Calculated properties

crystal	symmetry	case	method	remark	result
Re	P63/mmc	free-standing 1 nm diameter [0001] nanowire, 24 atoms per repeat, 300 K, current along the wire	r2SCAN	not checked against measurements	ballistic conductance 9.22 G₀; G_ballistic/A 0.903 ×10¹⁵ S/m²; per-area ballistic conductance ratio (G/A)/(G/A)_bulk 0.598; electrical conductivity normalized to the bulk value for the same constant relaxation time 0.405
one Ca atom on a free-standing GaS monolayer missing one S atom from its upper face	-	-	RPBE on r2SCAN+rVV10 geometries	the same calculation in r2SCAN+rVV10 missed its lab check	transition-state energy for penetration relative to the free atom 0.11 eV; relative energy of the pass-through transition state (zero: adatom on pristine sheet) 1.22 eV
reconstructed bare monoclinic HfO2(001) with O then replaced by 2 Cl at 5.7 per nm²	-	recoil ejection of HfCl4 from the surface, kick along the outward normal to the group HfCl4 as a whole with ligands that it shared with its neighbours, which has 1 Hf-O and 2 Cl-Hf bonds to the surface and whose Hf lies 1.98 Å below the highest atom, 1.06 nm² cell at 0 K, one trajectory after a recoil of 3.703 eV	r2SCAN molecular dynamics	may be off, as the trajectory didn't conserve energy well	restoring force on the HfCl4 group at t = 38.04 fs 2.76 eV/Å; restoring force on the HfCl4 group at t = 83.04 fs 2.09 eV/Å; restoring force on the HfCl4 group at t = 152.04 fs 0.41 eV/Å; restoring force on the HfCl4 group at t = 233.04 fs 0.15 eV/Å; restoring force on the HfCl4 group at t = 320.03 fs 0.04 eV/Å; restoring force on the HfCl4 group at t = 407.03 fs 0.03 eV/Å
one Na atom on free-standing monolayer 1H-MoS2 with one S vacancy in the upper face	-	where it lands from above	r2SCAN+rVV10	-	shortest sodium–sulfur distance 3.13 Å
reaction SiH2I2* → SiHI2* + H* on Si-terminated MnP-type RhSi(011) (axes b < a < c) precovered with 4.4 PF3 per nm²	-	1.58 nm² cell	harmonic transition-state theory on RPBE//rev-vdW-DF2	the reactant is unbound in this method, so this means little	log10 of the forward rate coefficient in s⁻¹ at 200 °C -10.6; log10 of the forward rate coefficient in s⁻¹ at 300 °C -6.7; log10 of the forward rate coefficient in s⁻¹ at 400 °C -3.9
amorphous Ga-Zn oxide (Ga:Zn = 2:1)	-	Ga atom (bonded to 4 O at 1.82 to 1.91 Å) (the lower in coupling of 2 such), defect-free, quenched sample 8	LAK on r2SCAN geometries	such values missed their lab check; a learned potential made the glass	gallium-71 quadrupolar coupling C_Q 15.3 MHz
α-cristobalite SiO2(101) with 4.9 single silanols per nm²	-	surface O atom (bonded to H and Si, and to Fe of the adsorbate; level with the adsorbate-free surface's top heavy atom) beside the adsorbed product of the step O-Fe(C5H5)* + H2O → O-Fe(OH)* + CpH (earlier: FeCp2 binds at O-H and loses Cp as CpH), coverage 0.61 per nm²	HSE06 ΔSCF on r2SCAN+rVV10 geometries	its lab check passed, but had no case like this; the product may have lower forms; less sure, as electrons probably drifted into a level that the hole pulls down	O 1s core-level binding energy (CLBE, from the surface's pre-adsorption vacuum level, aligned to one measured peak) 539.45 eV; O 1s CLS relative to the substrate component 1.49 eV
W (wolfram)	Pm-3n, cubic	Ga impurity	PBEsol on r2SCAN geometries	the same calculation in r2SCAN missed its lab check on differences between solutes	Q_vac (equilibrium, from the most stable site) 6.35 eV
[Ge(C3H2O4)2(OH)2]²⁻(aq)	-	octahedral, singlet, ligand bound by 4 carboxyl O; ligand, in any protonation state: malonate	B3LYP-D4/C-PCM with no outer waters	-	maximum harmonic frequency ω_max 3806 cm-1
clean Ge(100)-p(2×2) with buckled dimers	-	recoil ejection of Ge from the surface, kick 50° from the outward normal at a random open azimuth to the Ge atom, which has 3 Ge-Ge bonds to the surface and is outermost, 1.28 nm² cell at 0 K	r2SCAN	this method missed its lab check on differences between elements' cohesive energies	rigid dissociation energy for loss of neutral Ge (no atoms relaxed) 5.15 eV
clean Si(001) 2×1 surface terminated by two atomic layers of Ge	-	neutral S atom on Si's site, 2.36 nm² cell	RPBE//r2SCAN+rVV10	r2SCAN+rVV10 missed its lab check; includes a rearrangement of the surface; may include the trapping of the dopant's carrier; the dopant has lost some of that site's bonds	segregation energy from the ninth to the sixth atomic layer, negative if favourable -0.06 eV
reaction Ru(dmpd)2(g) + H2(g) → Ru(s) + 2 Hdmpd(g)	-	Hdmpd: 2,4-dimethyl-1,3-pentadiene, dmpd: 2,4-dimethylpentadienyl	ωB97M-V with measured sublimation enthalpies	this method missed its lab check	change in enthalpy on reaction, ΔH, at 298 K -1.52 eV
an O vacancy near the interface of GeO2 on Ge(001)	-	0.6 Å into the amorphous GeO2 from interface 1, total charge 0, reaction: among the atoms of Ge-Ge + HCl, a step that breaks Ge-Ge and O-H and forms Ge-Cl, Ge-O, Ge-H and Ge-O	r2SCAN+rVV10	one path at one site in one model; a more direct path may be much lower; may include a change elsewhere in the stack; not checked against measurements	E_TS − E(site⁰) − E(HCl, gas) 0.84 eV
[CuI(H2O)4]+ + I- = [CuI2(H2O)3] + H2O (aqueous)	-	-	r2SCAN-D4/SMD//B3LYP-D4 with 12 explicit outer waters	the same calculation in ωB97M-V/SMD missed its lab check; the method's mean absolute error on like measurements is 2.9 log units	log10 K_assoc at T = 25 °C -0.7
non-crystalline In-Ga oxide of metal composition In:Ga = 1:2	-	Ga atom (bonded to 5 O; to 6 O without the defect; 3.60 Å from the defect) at interstitial H (charge -1; as H on metal; nearest metals In at 1.7 Å, In at 2.3 Å, Ga at 3.0 Å, In at 3.1 Å and Ga at 3.1 Å)	HSE06 on r2SCAN geometries	such values missed their lab check; a learned potential made the glass; usually not the lowest form at this charge	gallium-71 quadrupolar coupling C_Q 15.4 MHz
CCHCO* → CHC* + CO* on Pt(111)	-	-	harmonic transition-state theory on RPBE//rev-vdW-DF2	-	log10 of the forward rate coefficient in s⁻¹ at 200 °C 5.0; log10 of the forward rate coefficient in s⁻¹ at 300 °C 6.6; log10 of the forward rate coefficient in s⁻¹ at 400 °C 7.7; log₁₀(k_−1/s⁻¹), reverse step, per site with θ = 1 for each reacting adsorbate, T = 300 °C 6.0
reaction MoH2Cp2* + H* → MoH2(Cp)* + CpH* on Mo(111)	-	-	harmonic transition-state theory on rev-vdW-DF2	this method missed its lab check on barriers; an adsorbate's ring lies on the surface, and has nearly left its metal; the saddle is only one stage's, and another may be higher; the barrier may be far too high, as the path may not begin at the reactant's lowest pose; DFT didn't follow the whole path	log₁₀(k_1/s⁻¹), forward step, per site with θ = 1 for each adsorbed reactant, T = 200 °C -6.2; log₁₀(k_1/s⁻¹), forward step, per site with θ = 1 for each adsorbed reactant, T = 300 °C -2.8; log₁₀(k_1/s⁻¹), forward step, per site with θ = 1 for each adsorbed reactant, T = 400 °C -0.5
(0001)-oriented wurtzite AlN between shorted (111)-oriented platinum electrodes	-	8 cation planes thick, fcc Pt strained to fit the film, abrupt single-domain model, with 1 N added for each outermost cation at its top interface, polarized toward the top interface	TASK on r2SCAN+rVV10 geometries	not checked against measurements; an electrode reconstructed	out-of-plane E-field in the film (negative if depolarizing) -7.0 MV/cm
bare CoSi2(111), ending in a Si-Co-Si trilayer	-	ordered monolayer of the amine C10H6F17N (R-NH2 → RNH2*, R = 1H,1H,2H,2H-perfluorodecyl), 2.34 molecules per nm², 2 per cell	r2SCAN+rVV10 on rev-vdW-DF2 geometries	not checked against measurements	energy of reaction per attached molecule starting from the unfunctionalised substrate and the gas (negative if downhill) -1.99 eV; bare-surface work function Φ_0 5.34 eV
Ir(CH2CHCH2)(CO)3 on Ir(211) with 7.7 preadsorbed CO per nm²	-	1.82 nm² cell	rev-vdW-DF2	this method missed its lab check on clean surfaces; an adsorbed state may be short-lived; it may split as it lands	E_ads (negative if bound) -2.64 eV; change in adsorption energy relative to the clean surface (positive = weaker binding) 1.33 eV
gaseous SiH3(NsBu2)	-	name: (di-sec-butylamino)silane (DSBAS)	binary-encounter-Bethe (BEB) theory on G0W0 levels//ωB97X-D3(BJ)	not checked against measurements	electron energy at the ionization cross section maximum 71 eV
amorphous InGaZnO4	-	In atom (bonded to 6 O; 3.64 Å from the defect) at an O vacancy holding one H (charge -1; as H on metal; the missing O was bonded to 1 In and 2 Ga; nearest metals Ga at 1.7 Å, Ga at 1.8 Å, In at 2.4 Å, Zn at 2.8 Å and Zn at 3.2 Å)	HSE06 on r2SCAN geometries	such values missed their lab check, which had only other elements; a learned potential made the glass; metals trap two of the electrons, and in HSE06 such forms are almost never as stable as charge +1	¹¹⁵In quadrupole coupling C_Q (eQV_zz/h) -142 MHz
Ti3SiC2	P63/mmc	Cr migration by the vacancy mechanism, on Si's site, paired with a vacancy of Si	RPBE on r2SCAN geometries	not checked against measurements	solute–vacancy binding enthalpy at 0 K (positive when the pair is bound) -0.01 eV
the reaction HfCp2(NH)* → HfCp2N* + H* on Hf/N-terminated HfN(100)	-	-	harmonic transition-state theory on r2SCAN+rVV10//rev-vdW-DF2	the same calculation in rev-vdW-DF2 missed its lab check on barriers; an adsorbate's ring lies on the surface, and has nearly left its metal	log10 of the forward rate coefficient in s⁻¹ at 200 °C -5.8; log10 of the forward rate coefficient in s⁻¹ at 300 °C -2.5; log10 of the forward rate coefficient in s⁻¹ at 400 °C -0.3; log₁₀(k_−1/s⁻¹), reverse step, per site with θ = 1 for each reacting adsorbate, T = 300 °C -3.3
gaseous Si(OEt)	-	name: ethoxosilicon	binary-encounter-Bethe (BEB) theory on G0W0 levels//ωB97X-D3(BJ)	not checked against measurements	total cross section for ionization by electron impact at 8 eV 0.313 Å²; total cross section for ionization by electron impact at 10 eV 0.792 Å²; total cross section for ionization by electron impact at 12 eV 1.30 Å²; total cross section for ionization by electron impact at 15 eV 2.51 Å²; total cross section for ionization by electron impact at 20 eV 4.93 Å²; total cross section for ionization by electron impact at 30 eV 8.28 Å²
pristine GaN (10-10) facet	-	Si atom (bonded to 3 C and Cl) of intact adsorbed SiMe3Cl, coverage 1.01 per nm²	PBEsol ΔSCF on r2SCAN+rVV10 geometries	not checked against measurements; at best metastable, as a reacted form is lower	Si 2p3/2 binding energy shift relative to Si bonded to 3 C and one Cl in gas-phase SiMe3Cl -0.20 eV
non-crystalline In-Zn oxide of metal composition In:Zn = 2:1	-	In atom (bonded to 5 O; 3.51 Å from the defect) at interstitial H (charge -1; as a hydroxyl; nearest metals Zn at 2.1 Å, Zn at 2.4 Å, In at 2.7 Å, In at 2.8 Å and In at 2.9 Å)	LAK on r2SCAN geometries	such values missed their lab check, which had only other elements; a learned potential made the glass; it may ionize in a larger cell; metals trap two of the electrons, and in HSE06 such forms are almost never as stable as charge +1	¹¹⁵In quadrupole coupling C_Q (eQV_zz/h) 208 MHz
elementary step Ti(CH3)Cl3* → Ti(CH2)Cl3* + H* on C54-phase TiSi2(111) (Si termination) with H pre-adsorbed at 17.6 per nm²	-	1.36 nm² cell	rev-vdW-DF2	this method missed its lab check on clean surfaces' barriers; the layer has a lower arrangement that the search missed; the surface itself rearranges; the layer rearranges into a higher form than its reference, and a lower one may exist; the search may have missed a lower arrangement of the layer; may include a further rebuilding of the surface; the clean surface was searched harder than the layer	transition-state destabilisation relative to the clean surface, both energies referenced to the gas (positive = less stable) 0.87 eV
amorphous oxide with a metal composition of In:Ga:Zn = 3:2:1	-	O atom (neighbours Ga at 1.90 Å (which has 5 O), Zn at 1.97 Å (4 O), In at 2.19 Å (6 O), In at 2.23 Å (6 O)), defect-free, quenched sample 8, 1 eV broadening, energy scale calibrated to ZnO's measured peak	r2SCAN with half a core hole	not checked against measurements; a learned potential made the glass	σ_peak (O K-edge absorption, 1st of 3 peaks) 1.25 Mb; O K-edge XANES peak height (absolute cross section, 2nd of 3 peaks) 1.14 Mb; peak absorption cross section σ_peak at the oxygen K edge (3rd peak out of 3) 0.86 Mb
amorphous oxide with a metal composition of In:Ga:Zn = 3:1:1	-	Ga atom (bonded to 4 O; 3.69 Å from the defect) at an O vacancy holding two H (charge +2; as one H on metal and a hydroxyl; the missing O was bonded to 4 In; nearest metals In at 2.1 Å, In at 2.5 Å, In at 2.6 Å, In at 3.1 Å and In at 3.7 Å)	r2SCAN	not checked against measurements; a learned potential made the glass; without the cell's charged background, about 0.2 eV higher per unit of positive charge; with the core hole its sign may differ	initial-state gallium 1s core-electron binding energy minus its mean value in the film without defects 0.43 eV; change in the atom's initial-state Ga 1s binding energy on introducing the defect 0.06 eV
GaAs (gallium monoarsenide)	F-43m, cubic	Au_Ga at the As core of the vacancy-type Frank partial, Burgers vector 1/3⟨111⟩, line along ⟨110⟩, fault plane (111), lowest core structure found, one defect per 16.0 Å of line	r2SCAN	not checked against measurements	ε(+1/0) − E_VBM,bulk at the core 0.15 eV; charge transition level ε(+1/0) in the bulk, relative to the VBM 0.02 eV; charge transition level ε(0/-1) in the bulk, relative to the VBM 0.27 eV; charge transition level ε(-1/-2) in the bulk, relative to the VBM 0.57 eV
Si (elemental silicon)	Fd-3m, cubic	Pd dopant on the Si lattice site at the positive (interstitial) Frank partial, Burgers vector 1/3⟨111⟩, line along ⟨110⟩, fault plane (111), core structure: 5/7 ring, with every atom fourfold, one defect per 15.4 Å of line	r2SCAN	-	nearest-neighbour distance of Pd in the bulk, charge state 0 2.34 Å; Löwdin charge of Pd in the bulk, charge state 0 0.38 e; relaxation volume in the bulk, charge state 0 -2.1 Å³